DFT results

Compound	Space group	Case	Theory	Remark	Result
In2STe2	Imm2, No. 44	(130) slab, In-terminated, with Te beneath, from the bulk band edges	r2SCAN+rVV10	-	electron affinity 4.85 eV
BMnW	Pnma, No. 62	(001) slab, Mn-terminated, with B beneath	r2SCAN	-	vertical relaxation of surface manganese (negative towards the centre of the slab) 0.21 Å
CuInP2S6	Cc	-	r2SCAN+rVV10	-	exfoliation energy 18.0 meV Å⁻²; E_exf 58 meV per atom; electrostatic potential step across the monolayer 0.49 eV; layer thickness between outermost atomic planes 3.36 Å; layer strain upon isolation from the bulk 0.0 %
As4Ca3Cu2Zn2	P-3m1, No. 164	vanadium-on-Zn substitution	r2SCAN with HSE06 band edges	-	no. of unpaired electrons for defect charge 0 3; no. of unpaired electrons for defect charge -1 4
Mo2S4Se2W	P3m1, No. 156	S vacancy (VS), 1b site at fractional coordinates 1/3, 2/3, 0.42, optimal growth conditions for forming this defect	r2SCAN+rVV10 with HSE06 band edges	-	formation energy with the Fermi level at midgap 1.93 eV
cubic spinel Al2S4Zn	-	Eu-on-Zn substitution (EuZn)	HSE06	-	(+1/0) defect level above the top of the valence band 0.95 eV; (+1/0) defect level below the bottom of the conduction band 2.48 eV
GeLaSe4Tl	Pbca, No. 61	vanadium-on-Ge substitution	r2SCAN+rVV10 with HSE06 band edges	-	ZPL energy for electron capture by the +1 charge state 1.11 eV; relaxation energy E_rel (electron capture, initial charge +1) 0.31 eV; mean phonon energy of the q → q − 1 electron-capture transition with q = +1 22 meV; lower bound on the electron–phonon coupling strength (Huang–Rhys S) for electron capture at defect charge +1 14.0; classical barrier for nonradiative electron capture in the +1 charge state 0.52 eV; luminescence peak if a centre of charge +1 captures an electron radiatively 0.80 eV
Ba3Si2B6O16	P-1	O vacancy, site 2i at 0.37 0.95 0.2	r2SCAN with HSE06 band edges	further charges may be stable	zero-phonon line for hole capture in charge state +1 3.87 eV; lattice relaxation energy for hole capture by the +1 charge state 2.44 eV; mean phonon energy ħω for hole capture at q = +1 96 meV; S (Huang–Rhys, lower bound) for h⁺ capture at q = +1 25.4; classical barrier ΔEb for non-radiative hole capture in the +1 charge state 0.21 eV; Eem (radiative h⁺ capture, initial charge +1) 1.43 eV